wurtzite LiCl by PBE+D3(BJ) => C33 37.17 GPa, C44 8.50 GPa
Nd2CuS4 (I4/mmm) by PBEsol => ΔE_f -1.46 eV/atom
AlAuO₂ (P4/mmm) by vdW-DF2 => calculated band gap 0.00 eV
InScN₂ (R3̄m) by LDA => ΔE_f -1.18 eV/atom